DFT results

[B2GP-PLYP-D3(BJ)//ωB97X-D3(BJ)] gas-phase electron-impact dissociative ionization e + VH2 → VH⁺ + H + 2e (remark: not checked against measurements): thermochemical threshold energy at 0 K = 9.32 eV
[CCSD(T)//ωB97X-D3(BJ)] gas-phase ion-pair formation e⁻ + GaMe(NMe2) → GaMe⁺ + NMe2⁻ + e⁻ (remark: not checked against measurements): thermochemical threshold energy at 0 K = 8.99 eV
[CCSD(T)//ωB97X-D3(BJ)] gas-phase reaction e + GeHBr3 → GeBr3 + H⁺ + 2e (remark: not checked against measurements): thermochemical threshold energy at 0 K = 16.83 eV
[B2GP-PLYP-D3(BJ)//ωB97X-D3(BJ)] gas-phase ion-pair dissociation e⁻ + (CF3)2C=CH2 → CF3C(CF2)CH2⁺ + F⁻ + e⁻, parent molecule: hexafluoroisobutene (remark: not checked against measurements): thermochemical threshold energy at 0 K = 9.53 eV
[PBE0-D3(BJ)//ωB97X-D3(BJ)] electron-attachment-induced fragmentation of vapor-phase SnCl(NH2)3 into Sn(NH2)3⁻ and neutral Cl (remark: not checked against measurements): thermochemical threshold energy at 0 K = 1.99 eV
[r²SCAN-D4//ωB97X-D3(BJ)] gas-phase ion-pair formation e⁻ + SnMe2(NH2)2 → SnMe2(NH2)⁺ + NH2⁻ + e⁻ (remark: not checked against measurements): thermochemical threshold energy at 0 K = 8.70 eV
[B2GP-PLYP-D3(BJ)//ωB97X-D3(BJ)] electron-induced heterolytic cleavage BrF5 → BrF4⁺ + F⁻ in the gas phase (remark: not checked against measurements): thermochemical threshold energy at 0 K = 9.84 eV
[B2GP-PLYP-D3(BJ)//ωB97X-D3(BJ)] gas-phase ion-pair formation e⁻ + SnMe3(Me-amd) → SnMe2(Me-amd)⁺ + CH3⁻ + e⁻, Me-amd: N,N'-dimethylacetamidinato (remark: not checked against measurements): thermochemical threshold energy at 0 K = 7.61 eV
[r²SCAN-D4//ωB97X-D3(BJ)] the gas-phase dissociative electron attachment e⁻ + SnCl2I → SnClI⁻ + Cl (remark: not checked against measurements): thermochemical threshold energy at 0 K = 0.34 eV
[r²SCAN-D4//ωB97X-D3(BJ)] gas-phase ion-pair formation e⁻ + Si(OH)2(OEt)2 → Si(OH)2(OEt)⁺ + OEt⁻ + e⁻ (remark: not checked against measurements): thermochemical threshold energy at 0 K = 9.92 eV
[r²SCAN-D4//ωB97X-D3(BJ)] gas-phase dissociative electron attachment e⁻ + BH2(OtBu) → BH(OtBu)⁻ + H (remark: not checked against measurements): thermochemical threshold energy at 0 K = 4.29 eV
[ωB97M-V//ωB97X-D3(BJ)] gas-phase reaction e + SnH2(AsH3) → SnH(AsH3) + H⁺ + 2e (remark: not checked against measurements): thermochemical threshold energy at 0 K = 16.15 eV
[CCSD(T)//ωB97X-D3(BJ)] gas-phase dissociative electron attachment e⁻ + HfEtCl2 → HfCl2 + C2H5⁻ (remark: not checked against measurements; spin-contaminated): thermochemical threshold energy at 0 K = 3.05 eV
[B2GP-PLYP-D3(BJ)//ωB97X-D3(BJ)] gas-phase ion-pair formation e⁻ + PGMEA → CH3CHOC(O)CH3⁺ + CH2OMe⁻ (rearranged) + e⁻, parent molecule: 1-methoxy-2-propyl acetate (remark: not checked against measurements): thermochemical threshold energy at 0 K = 8.33 eV
[ωB97M-V//ωB97X-D3(BJ)] NH2⁻ formation from SeCl(NH2) by gas-phase DEA with loss of neutral SeCl (remark: not checked against measurements): thermochemical threshold energy at 0 K = 1.91 eV
[PBE0-D3(BJ)//ωB97X-D3(BJ)] gas-phase dissociative ionization e⁻ + CoCl2(PMe3) → CoCl2 + PMe3⁺ + 2 e⁻ (remark: not checked against measurements): thermochemical threshold energy at 0 K = 9.02 eV
[PBE0-D3(BJ)//ωB97X-D3(BJ)] electron-attachment-induced cleavage of vapor-phase RhF2(NH2) into neutral RhF(NH2) and the atomic fluorine anion (remark: not checked against measurements; a ground state's spin is unsure): thermochemical threshold energy at 0 K = 0.20 eV
[r²SCAN-D4//ωB97X-D3(BJ)] gas-phase dissociative ionization e⁻ + Si(CH2Ph)(OMe)3 → Si(CH2Ph)(OMe)2 + OCH3⁺ (rearranged) + 2 e⁻ (remark: not checked against measurements): thermochemical threshold energy at 0 K = 12.32 eV
[CCSD(T)//ωB97X-D3(BJ)] gas-phase electron-impact dissociative ionization e + IF5 → IF4⁺ + F + 2e (remark: not checked against measurements): thermochemical threshold energy at 0 K = 13.45 eV
[CCSD(T)//ωB97X-D3(BJ)] gas-phase reaction e + ReS3 → ReS2 + S⁺ + 2e (remark: not checked against measurements; a large triples correction): thermochemical threshold energy at 0 K = 15.18 eV
[CCSD(T)//ωB97X-D3(BJ)] gas-phase dissociative ionization e⁻ + TiCpF → TiF + Cp⁺ + 2 e⁻ (remark: not checked against measurements): thermochemical threshold energy at 0 K = 13.09 eV
[ωB97M-V//ωB97X-D3(BJ)] gas-phase ion-pair formation e⁻ + SnMe3(NHMe) → SnMe3⁻ + NHMe⁺ (rearranged) + e⁻ (remark: not checked against measurements): thermochemical threshold energy at 0 K = 7.35 eV
[r²SCAN-D4//ωB97X-D3(BJ)] electron-attachment-induced cleavage of vapor-phase RuO2H2 into neutral RuO2H and the atomic hydrogen anion (remark: not checked against measurements): thermochemical threshold energy at 0 K = 2.34 eV
[ωB97M-V//ωB97X-D3(BJ)] gas-phase dissociative ionization e⁻ + Ti(C5Me5)(OMe) → Ti(OMe)⁺ + C5Me5 + 2 e⁻ (remark: not checked against measurements): thermochemical threshold energy at 0 K = 10.36 eV